DFT results

With optB88-vdW//rev-vdW-DF2, we obtain for MoO₂Cl adsorbed on Mo(110) already carrying 16.9 Si adatoms per square nanometre (periodic surface cell of 1.12 square nanometres) (remark: the same calculation in rev-vdW-DF2 missed its lab check on clean surfaces; an adsorbed state may be short-lived) an adsorption energy penalty vs. the clean surface (positive = weaker binding) of 1.67 eV.

Calculations on O₂ adsorbed on Ru(10-15) already carrying 8.9 O adatoms per square nanometre (periodic surface cell of 1.35 square nanometres) with rev-vdW-DF2 (remark: this method missed its lab check on clean surfaces; the layer rearranges into a higher form than its reference, and a lower one may exist; an adsorbed state may be short-lived; it may split as it lands; the search may have missed a lower arrangement of the layer) yield an adsorption energy penalty vs. the clean surface (positive = weaker binding) of 1.12 eV.